DFT results

According to HSE06 hybrid DFT, InAlSb2 (P-4m2) (at 1 GPa) has a calculated lowest direct band-gap energy E_dir of 1.339 eV.
At the MS-PBEl level, Hf3PtS7Te (#160) shows a calculated lowest direct band-gap energy E_dir of 0.882 eV.